First-principles data

According to band alignment (HSE06, as a correction to r2SCAN), the (010) face of TaLaO₄ (P2/c) (against: GaN) has a ΔEc relative to GaN (HSE06) of 0.87 eV, a HSE06 hole injection barrier from GaN of 1.51 eV and a lower of the electron and hole barriers from GaN (HSE06, most stable facet) of 0.87 eV.
According to band alignment (HSE06, as a correction to r2SCAN), the (010) face of AlGaNd₂O₆ (P2₁/c) (against: GaN) (remark: about 0.5 eV more on a face of like energy; 4f levels left out) has a ΔEc relative to GaN (HSE06) of 1.77 eV.
At the band alignment (HSE06, as a correction to r2SCAN) level, the (100) face of LaAsO₄ (I4₁/amd) shows a ΔEc relative to GaN (HSE06) of 0.71 eV, a HSE06 hole injection barrier from GaN of 2.25 eV and a lower of the electron and hole barriers from GaN (HSE06, most stable facet) of 0.71 eV.
According to band alignment (HSE06, as a correction to r2SCAN), the (110) face of SnZrSr₂Si₂O₁₀ (P-1) (against: GaN) has a ΔEc relative to GaN (HSE06) of 1.41 eV, a HSE06 hole injection barrier from GaN of 1.20 eV and a lower of the electron and hole barriers from GaN (HSE06, most stable facet) of 1.20 eV.
At the band alignment (HSE06, as a correction to r2SCAN) level, the (10-1) face of Hf₂ThO₆ (C2/m) (against: GaN) shows a ΔEc relative to GaN (HSE06) of 2.17 eV, a HSE06 hole injection barrier from GaN of 1.30 eV and a lower of the electron and hole barriers from GaN (HSE06, most stable facet) of 1.30 eV.
At the band alignment (HSE06, as a correction to r2SCAN) level, the (130) face of calcium titanate-type Al₂MgO₄ (against: GaN) shows a ΔEc relative to GaN (HSE06) of 3.76 eV, a HSE06 hole injection barrier from GaN of 0.22 eV and a lower of the electron and hole barriers from GaN (HSE06, most stable facet) of 0.22 eV.
According to band alignment (HSE06, as a correction to r2SCAN), the (001) face of HfSr₂GeO₆ (I4/m) (remark: from the mean of two faces 2.0 eV apart; about 1.9 eV less on a face of like energy) has a ΔEc relative to GaN (HSE06) of 3.77 eV.
At the band alignment (HSE06, as a correction to r2SCAN) level, the (11-20) face of WMg₃O₆ (R3) (against: GaN) (remark: a learned potential puts a cut that couldn't be used 0.52 J/m² lower) shows a ΔEc relative to GaN (HSE06) of -0.47 eV, a HSE06 hole injection barrier from GaN of 2.21 eV and a lower of the electron and hole barriers from GaN (HSE06, most stable facet) of -0.47 eV.
According to band alignment (HSE06, as a correction to r2SCAN), the (001) surface of SrHfO3 (Pnma) (against: GaN) (remark: from the mean of two faces 1.7 eV apart; about 1.9 eV less on a face of like energy) has a ΔEc relative to GaN (HSE06) of 3.16 eV.